Computed values

## Al2 Fe1 Mn1 (P4/mmm), -1% biaxial strain in the (100) plane
MACE-MPA-0 (machine-learned potential) results
volume: 12 Å³/atom

## Ag1 B1 O2 (C2/c)
HSE06+D3 results
volume: 12 Å³/atom